Simulation summary

| Compound | Symmetry | System | Theory | Remark | Ionization potential [eV] |
|---|---|---|---|---|---|
| ordered Rb2S0.5Se0.5 (101) surface | P4/mmm | 18.0 Å thick layer | r²SCAN | - | 3.08 |
| ScI3 | - | Ti atom occupying a Sc lattice site in a sheet, substituted fraction x = 1/8 | AM05 | - | 4.54 |
| SrHSBr (11-20) surface | P63mc | 11.7 Å thick layer | r²SCAN | - | 6.02 |
| Na4AgCl5 | R-3m | (11-20) surface, 5.9 Å film | HSE12 | - | 6.27 |
| Ba2MgBi2 (100) surface | Cmc21 | 9.9 Å thick layer | LDA | - | 3.71 |
| Sr2CdO3 (100) surface | Immm | 10.6 Å thick layer | HSE | - | 4.35 |
| Ca2NF (001) surface | Fd-3m | 9.9 Å thick layer | N12 | - | 2.62 |
| In2Ga2N3As (010) surface | Cm | 3.4 Å thick layer | r²SCAN | - | 5.58 |
| KBaSb | P63/mmc | (11-20) surface, 8.9 Å film | r²SCAN | - | 2.85 |
| MgTe | P42/mnm | (100) surface, 15.5 Å film | WC | - | 6.10 |
| Ca2AlGeAs | P21/m | (010) surface, 16.9 Å film | r²SCAN | - | 3.79 |
| alpha-MnO2 (110) surface | - | 13.7 Å thick layer | GGA-PBEsol | not the ground state | 6.74 |